Computed values

Ti6In2O(10-10) slab (P-3m1, trigonal), film thickness 10.2 Å by r²SCAN → mean distance to the nearest neighbour 2.277 Å, distance between the film's outermost nuclei 8.666 Å, shortest distance between two atoms 2.033 Å